Calculated properties

formula	symmetry	functional	density of states N(E) averaged over approximately EF ± 0.4 eV [states/eV per atom]
orthorhombic Ga2InMgBa	F222	r2SCAN	0.313